Simulation summary

Li2MgH4 (Pbam) by r²SCAN+rVV10, harmonic → lowest Γ-point optical phonon frequency (r2SCAN, negative if imaginary) 141 cm^-1, r2SCAN wavenumber of the highest optical mode at Γ excluding the non-analytical term 1343 cm^-1, lowest r2SCAN vibrational frequency among modes that double the unit cell (negative for an imaginary mode) 89 cm^-1, wavenumber of the largest imaginary mode at the r²SCAN level (written as negative, 0 if absent) 0 cm^-1, highest lattice vibrational frequency from the r2SCAN meta-GGA 1353 cm^-1, mode-averaged phonon frequency ω_avg from the r2SCAN meta-GGA 667 cm^-1
MgIrIn5(113) (P4/mmm) by r2SCAN → work function φ 3.8 eV
NaAs (P212121) by r²SCAN+rVV10 → net magnetization 0.0 μ_B/atom
MgMo2O4 (Fd-3m), start: r²SCAN by DFT (r²SCAN) → starting DFT (r2SCAN) gap for G0W0 1.52 eV
CdAlSbTe (Pmm2) by r2SCAN → ε_elec from r2SCAN 9.33
MgHgSe2 (Pmn21) by evGW0 → computed bandgap 1.6 eV
BaTe2O6(110) (Cmcm) by r2SCAN → valence band maximum below the vacuum level 6.0 eV
DyMoO4Br(001) (P-1) by r2SCAN → surface formation energy 0.5 J m⁻²
zinc cyanamide (ZnCN2) (R-3m) by the Bethe-Salpeter equation for an X-ray absorption spectrum (on r²SCAN's bands) → BSE absorption cross-section at the first N K-edge peak 2.38 Mb
zinc-blende indium phosphide by strained cells' levels (r²SCAN, without spin-orbit coupling) → deformation potential Ξ of the conduction band 6.5 eV
Ba5Ta4O15 (P-3m1), temperature: 300 by HSE06 → largest principal value of the lattice thermal conductivity tensor at 300 K (HSE06, phonon BTE) 3.01 W m⁻¹ K⁻¹, Tr(κ_L)/3 of the isotope-pure crystal at 300 K from the phonon Boltzmann equation with HSE06 2.59 W m⁻¹ K⁻¹, 4ph share of the total scattering rate of heat-carrying phonons at 300 K (HSE06 phonon BTE) 10.7 %, cutoff MFP giving half of the total lattice thermal conductivity at 300 K by the BTE with the HSE06 hybrid functional 8.8 nm, κ_L along a at 300 K (HSE06, BTE) 3.01 W m⁻¹ K⁻¹, bb component of the lattice thermal conductivity tensor at 300 K (BTE with HSE06 force constants) 3.01 W m⁻¹ K⁻¹
K2NaTlO3 (P21/c), gap: HSE06, wavelength: 250, thickness: 500 by r²SCAN with independent particles and HSE06's gap, at long wavelengths → long-wavelength refractive index (IPA) 1.84, static birefringence Δn (IPA) 0.070
CdZnTe2 (I-42d), carriers: electrons by PBEsol, with HSE06's band energies → electron mobility μ_e along the most favorable axis, from full electron–phonon matrix elements 1400 cm²/(V s), μ_e ⊥ c (tetragonal, trigonal or hexagonal) 1400 cm²/(V s), electron mobility along [001] (tetragonal) or [0001] (trigonal or hexagonal) 1400 cm²/(V s), μ(m*_DOS/m_0)^(3/2) for electrons 46 cm²/(V s), electron transport relaxation time τ_e 87 fs, abs(S) at n_e = 10¹⁸ cm⁻³ (same model) 200 μV/K
CaMg4Ag2 (P42/mnm) by r²SCAN with the coupling to phonons → electronic heat capacity coefficient calculated with r2SCAN, after any correction for spin-orbit interaction 7.98 mJ/(mol K²)
Ti2AlN MAX phase by r2SCAN → second-largest principal plasma energy ħω_p as a fraction of the largest 1, flat-surface solar absorptance 47 %, daylight transmittance at a film thickness of 10 nm 24 %, −ε′/ε″ (633 nm) 0.00, optical reflectance for 633 nm light 43 %, reflectivity difference ΔR between polarisations at λ = 633 nm 7 points
SrCaP2 (P-62m) by r2SCAN → formation energy per atom -1.2 eV atom⁻¹
zirconium oxide phosphate (Zr2O(PO4)2) (Cmce) by BSE on r²SCAN → X-ray linear dichroism (XLD) at the phosphorus K edge 0.38 Mb, E_CBM − E_peak for the first P K-edge XANES peak (BSE) 1.0 eV
La3ZnSi3 (Cmcm), (130) surface by r2SCAN → work function φ 3.2 eV
schafarzikite-type NiSb2O4 by r²SCAN+U+rVV10 → largest site-resolved magnetic moment 1.70 Bohr magnetons, saturation magnetization 0.00 T, energy gain of the FM state over the most stable alternative spin configuration -7 meV per magnetic atom
Ga2UO6 (P-31m) by r²SCAN+U → bulk modulus 214 GPa
Cd4SiSe6 (Cc) by r²SCAN+rVV10 → volumetric mass density 5.52 g/cm³, decomposition energy ΔE_d (compound minus competing phases) -15 meV per atom, cohesion energy 3.07 eV atom⁻¹; vs measured: density 5.58 g/cm³ (α, monoclinic, X-ray density, X-ray diffraction)
Lu2TiO5(320) (Ama2) by r2SCAN → surface formation energy 1.1 J m⁻²
Ca2VN3 (C2/c) by HSE06 with spin-orbit coupling, on the junction's k-mesh → computed energy gap E_g of the crystal forming the junction (spin-orbit interaction included) 2.74 eV
lithium thiogallate (LiGaS2) (Pna21) by DD-r²SCANH with spin-orbit coupling → DD-r2SCANH minimum direct gap minus fundamental gap 0.00 eV